Computed values

formula & space group & system & lab value & theory & remark & specific surface energy [J/m^2] \\
\hline
wurtzite boron nitride & - & (10-10) slab, film 4.4 angstroms in thickness & - & LDA & doubtful: it includes the strain energy of another functional's geometry & 0.46 \\
Al5GaN6 & P31m & (10-10) slab, film 4.7 angstroms in thickness & - & PBEsol & - & 2.47 \\
LiSbF2Br2 & Pmn21 & (100) slab, film 7.8 angstroms in thickness & - & rSCAN & doubtful: it includes the strain energy of another functional's geometry & 0.01 \\
Ta2O5 & C2/m & (001) surface, 6.9 Å film & - & LDA & - & 0.80 \\
CaAlAs & P3m1 & (11-20) slab, film 5.9 angstroms in thickness & - & PET-MAD-S 1.6 (machine-learned potential) & - & 0.79 \\
Ta2Mo & Fmmm & (001) slab, film 13.6 angstroms in thickness & - & PW91 & doubtful: it includes the strain energy of another functional's geometry & 2.47 \\
GeSi2N4 & P21/m & (100) slab, film 13.5 angstroms in thickness & - & PBEsol & - & 2.19 \\
L12 PtNi3 & Pm-3m & (111) surface, 10.6 Å film & - & PET-OMat-S (machine-learned potential) & - & 1.83 \\
ZrWC & P3m1 & (11-20) slab, film 7.8 angstroms in thickness & - & SevenNet-l3i5 (machine-learned potential) & - & 2.82 \\
Al5P4As & R3m & (11-20) surface, 7.8 Å film & - & revPBE+D3 & doubtful: it includes the strain energy of another functional's geometry & 1.13 \\
ordered Al0.75In0.25As0.25Sb0.75 & R3m & (11-20) slab, film 8.7 angstroms in thickness & - & MACE-MPA-0+D3(BJ) (machine-learned potential) & - & 0.85 \\
TiSiO4 & Cmmm & (100) surface, 12.6 Å film & - & TPSS & doubtful: it includes the strain energy of another functional's geometry & 0.74 \\
CdIn3 & P63/mmc & (0001) slab, film 10.8 angstroms in thickness & - & PET-OMat-S (machine-learned potential) & - & 0.22 \\
face-centered cubic palladium & - & (111) slab, film 9.0 angstroms in thickness & Pd (fcc, Fm-3m): mean surface energy = 2.1 J/m² & MACE-MPA-0 (machine-learned potential) & - & 1.35 \\
NiFe & P4/nmm & (110) slab, film 5.3 angstroms in thickness & - & LDA & doubtful: it includes the strain energy of another functional's geometry & 3.21 \\
CsLiS & P63/mmc & (11-20) slab, film 4.3 angstroms in thickness & - & r2SCAN & - & 0.30 \\
ZrGeO4 (zirconium germanate) & C2/m & (100) slab, film 5.6 angstroms in thickness & - & rigid-ion Morse (force field) & - & 1.19 \\
NiAs-type CrTe & P63/mmc & (11-20) surface, 8.1 Å film & - & PBEsol & - & 0.67 \\
TaMo & Cmmm & (010) surface, 9.3 Å film & - & PET-MAD-S 1.6 (machine-learned potential) & - & 2.64 \\
hexagonal lanthanum chloride & - & (0001) slab, film 4.4 angstroms in thickness & - & PBE & - & 0.07 \\
Heusler TiCo2Mn & - & (110) slab, film 8.3 angstroms in thickness & - & PBE & doubtful & 2.22 \\
NiZnS4 & P21/c & (010) surface, 8.6 Å film & - & PBEsol & - & 0.34 \\
TiTaSiGe & Cm & (010) slab, film 5.4 angstroms in thickness & - & PET-OMat-S (machine-learned potential) & - & 1.59 \\
TiVC2 & R-3m & (10-10) slab, film 5.2 angstroms in thickness & - & r2SCAN & doubtful: it includes the strain energy of another functional's geometry & 3.89 \\
CuCrS2 & R3m & (11-20) surface, 6.9 Å film & - & LDA & doubtful: it includes the strain energy of another functional's geometry & 0.89 \\
Ta2NbGe6 & C222 & (001) slab, film 20.4 angstroms in thickness & - & PBE & - & 1.72 \\
Zr2AlN3 & I4/mmm & (001) slab, film 13.3 angstroms in thickness & - & revPBE & doubtful: it includes the strain energy of another functional's geometry & 1.57 \\
In2CO & P-6m2 & (11-20) slab, film 7.7 angstroms in thickness & - & PBEsol & - & 0.81 \\
Na2O & Fm-3m & (111) surface, 19.2 Å film & - & r2SCAN & doubtful: it includes the strain energy of another functional's geometry & 0.44 \\
RbF (rubidium fluoride) & Fm-3m & (001) slab, film 8.2 angstroms in thickness & - & LDA & - & 0.23 \\
AgGaSeTe & P3m1 & (11-20) slab, film 9.6 angstroms in thickness & - & PBEsol & - & -0.13 \\
MnP-type molybdenum monoarsenide & Pnma & (001) slab, film 12.8 angstroms in thickness & - & PET-OMat-S (machine-learned potential) & - & 1.72 \\